{"compound": "Hf2Zr3NbN6", "space_group": "P2/m, monoclinic", "system": "point defect S_N (next to 1 Hf, 1 Nb and 4 Zr), substitution level 1/12", "method": "SevenNet-l3i5 (machine-learned potential)", "ΔE_sub [eV]": 1.65}
{"compound": "Hf4CN3", "space_group": "Pm-3m, cubic", "system": "point defect Ge_C, substitution level 1/4", "method": "MS2", "remark": "doubtful: it includes the strain energy of another functional's geometry", "ΔE_sub [eV]": 4.68}
{"compound": "SnSi3C4", "space_group": "P-43m, cubic", "system": "point defect B_C, substitution level 1/16", "method": "DFT-PBE", "ΔE_sub [eV]": 1.40}
{"compound": "zinc-blende SiGe", "system": "point defect In_Si, substitution level 1/27", "method": "DFT-PBE", "remark": "doubtful", "ΔE_sub [eV]": 0.85}
{"compound": "HfZr3CN3", "space_group": "P3m1, trigonal", "system": "point defect B_C, substitution level 1/4", "method": "DFT-PBEsol", "ΔE_sub [eV]": 1.36}
{"compound": "YSc2N3", "space_group": "C2/m, monoclinic", "system": "point defect S_N (site 1 of 2), substitution level 1/15", "method": "MS2", "remark": "doubtful: it includes the strain energy of another functional's geometry", "ΔE_sub [eV]": 0.48}
{"compound": "SnGeSiN4", "space_group": "P2_1/m, monoclinic", "system": "point defect Ce_Sn, substitution level 1/4", "method": "r2SCAN+rVV10", "remark": "doubtful: it includes the strain energy of another functional's geometry", "ΔE_sub [eV]": -2.48}
{"compound": "Mn2NF", "space_group": "R-3m, rhombohedral", "system": "point defect Cl_F, substitution level 1/7", "method": "r2SCAN+rVV10", "remark": "not the ground state; doubtful", "ΔE_sub [eV]": 2.03}